DFT results

| crystal | space group | case | functional | remark | isotropic ⁶⁹Ga hyperfine coupling a [MHz] | axial ⁶⁹Ga hyperfine coupling b (A∥ = a + 2b) [MHz] |
|---|---|---|---|---|---|---|
| monoclinic gallium sesquioxide | - | hydrogen-zinc pair (H_i–Zn_Ga), charge +1, spin 1/2, on the Ga site with 4 O at a mean 1.84 Å, about C1 symmetry, nucleus: Ga with 6 O at 1.92 to 2.06 Å, 2.04 Å from the atom with the most spin | DD-PBE0 on HSE06 geometries | the isotropic part lacks core polarization | -46.1 | -0.18 |
| wurtzite GaN | P63mc | Mn on Ga's site next to S on N's site, charge 0, spin 5/2, about Cs symmetry, nucleus: Ga with 3 N at 1.91 to 1.92 Å and 1 S at 2.23 Å, 3.72 Å from the atom with the most spin, mean of 2 alike | DD-PBE0 on HSE06 geometries | the isotropic part lacks core polarization | 3.87 | 0.52 |